Compound, Space group, Case, Method, Remark, Result
InGa4AlSb6, P2, -, LDA, -, calculated energy gap between occupied and unoccupied states 0.000 eV
ordered Ge0.625Si0.375, Amm2, "neutral Si self-interstitial, 48-atom simulation cell", GFN1-xTB (tight binding), -, calculated energy gap between occupied and unoccupied states 0.000 eV
In3Al3P4Sb2, P1, -, PBEsol, -, calculated energy gap between occupied and unoccupied states 0.030 eV
In6Ga2As7Sb, Cm, "Mg substituting for In (site 2 of 6), 1 in 18", SG4, -, calculated energy gap between occupied and unoccupied states 0.000 eV
LaZnSbO, R-3m, -, PBEsol, -, calculated energy gap between occupied and unoccupied states 0.182 eV; calculated maximum gap around the Fermi energy 0.313 eV
Bi2S3O12, C2/c, "As substituting for O (site 1 of 6), 1 in 24", HISS, -, calculated energy gap between occupied and unoccupied states 2.873 eV; total magnetization of the cell 1 μ_B; largest local magnetic moment (spin contribution) 0.426 μ_B
Sn7Ge9, P1, "neutral Sn-on-Ge antisite (site 8 of 9), 32-atom cell", optPBE-vdW, -, calculated energy gap between occupied and unoccupied states 0.000 eV
ZrSn2Se6, P-3m1, "neutral Sn-on-Zr antisite defect, 36-atom simulation cell", HSE06+D3(BJ), -, calculated energy gap between occupied and unoccupied states 0.121 eV
Pt7SbS8, C2, near pair, N12, -, calculated energy gap between occupied and unoccupied states 0.000 eV
Ga5Al2As4Sb3, Cm, -, r2SCAN+D3(BJ)-ATM, -, calculated energy gap between occupied and unoccupied states 0.000 eV
In6P2As3Sb, P1, "neutral P vacancy (site 2 of 2), 24-atom cell", r2SCAN+D3(BJ), -, calculated energy gap between occupied and unoccupied states 0.000 eV
In7As4Sb3, R3, -, MS-PBEl, -, calculated energy gap between occupied and unoccupied states 0.000 eV
α-BiI, C2/m, "Sn substituting for Bi (site 2 of 4), 6.25% Sn", B3PW91, "doubtful: the run may have ended in a false, metastable or unconverged electronic or spin state", calculated energy gap between occupied and unoccupied states 0.000 eV; total magnetization of the cell 0.500 μ_B; largest local magnetic moment (spin contribution) 0.153 μ_B
Pb5Sn2S5Se2, Cm, "Bi-for-Pb substitution (site 1 of 5), substituted fraction x = 1/15", MS2, -, calculated energy gap between occupied and unoccupied states 0.000 eV
Ag2FeSiS4, Pc, "Bi substituting for Si, 1 in 4", LDA, -, calculated energy gap between occupied and unoccupied states 0.000 eV
In2Ga3As2Sb3, Cm, "N-for-As substitution (next to 4 Ga), substituted fraction x = 1/6", HSE06, -, calculated energy gap between occupied and unoccupied states 0.000 eV
In6N5As, Cm, -, r2SCAN+D4, -, calculated energy gap between occupied and unoccupied states 0.000 eV
Pb7SnSe8, P-1, "neutral Se vacancy (site 2 of 4), 32-atom cell", r2SCAN+SOC, -, calculated energy gap between occupied and unoccupied states 0.000 eV
NbIrCuAl, F-43m, "Sn-for-Al substitution, substituted fraction x = 1/8", BEEF-vdW, -, calculated energy gap between occupied and unoccupied states 0.000 eV
InGaAl4Sb6, P1, "neutral Sb-on-Al antisite defect (site 2 of 4), 24-atom simulation cell", vdW-DF-cx, -, calculated energy gap between occupied and unoccupied states 0.000 eV
In3Ga4P5As2, Cm, "neutral Ga-on-As antisite (next to 4 Ga), 42-atom cell", LDA, -, calculated energy gap between occupied and unoccupied states 0.000 eV
ordered In0.6Ga0.4N, Cm, -, GAM, -, calculated energy gap between occupied and unoccupied states 0.187 eV
TaTe2, -, "Bi-for-Ta substitution in a sheet, substituted fraction x = 1/12", mBEEF, -, calculated energy gap between occupied and unoccupied states 0.000 eV
BaSi2, Pnma, "Be-for-Si substitution (site 3 of 3), substituted fraction x = 1/16", HSE06, -, calculated energy gap between occupied and unoccupied states 0.057 eV